Calculated properties

## (11-20) Y3Sc2 surface (R-3m), 3.4 Å thick
hybrid DFT (HSE06) results
calculated band gap: 0.00 eV

## MnFeGe (Pmmn), (010) surface, 9.4 Å film
HSE12s results
calculated band gap: 0.00 eV

## (11-20) Ca2MgO3 surface (P-3m1), 4.9 Å thick
DFT (LDA) results
calculated band gap: 1.68 eV

## Sr5Mg, (10-10) film, about 12 Å thick ({11-20} on the underlying hexagonal axes), with Ba for the outermost Sr
DFT (r2SCAN) results
calculated band gap: 0.00 eV